Computed values

rhombohedral InFeB2O6 [R-3, No. 148], 120° spiral magnetic order by HSE06 => largest atomic spin magnetic moment 4.283 μ_B, energy referenced to the calculation started from parallel spins -6.255 meV per Fe atom